Computed values

1. a regular Si-Si bond with added Cl near the interface of SiO2 on Si(001) (model 3), 1.6 Å into the Si from interface 1: HSE06 (remark: one site in one model; shallow levels aren't counted; the passivant doesn't stay bonded at the defect; the defect moves or rebonds away from this site; its depth differs with its charge) q(EF = E_VBM), Si 1 e, stable charge state with the Fermi level at the conduction band minimum of Si -1 e
2. Si vacancy near the interface in a HfO₂/SiO₂/Si(110) stack, 0.6 Å into the Si from interface 4, the lower (110) face of Si against SiO2, at a site bonded to 1 O + 3 Si: HISS (remark: one site in one model; shallow levels aren't counted; the defect moves or rebonds away from this site; includes a wider rearrangement of the stack) q(EF = E_VBM), Si 2 e, stable charge state with the Fermi level at the conduction band minimum of Si 0.00 e
3. H interstitial near the Si(111) interface with Si₃N₄, 1.3 Å inside a-Si₃N₄ from interface 2, N coordination number 1 (q = +1) and 1 (q = -1): TASK (remark: one site in one model; shallow levels aren't counted; its rebonding leaves an atom further out short of a bond; the H stays a proton, with its electrons on the stack's own atoms) q(EF = E_VBM), Si 1 e, stable charge state with the Fermi level at the conduction band minimum of Si -1 e